Computed values

## the gas-phase reaction ZnCl(NHiPr) → ZnCl(NH2) + propene
ωB97M(2)//PBE0-D3(BJ) results
remark: not checked against measurements
ΔrH(298 K): 68.0 kJ mol⁻¹

## gas-phase reaction SiF(CH3)3 → SiF(CH2)(CH3)2 + H
RPBE//PBE0-D3(BJ) results
remark: not checked against measurements
heat of reaction, ΔH, at 298 K: 401.2 kJ mol⁻¹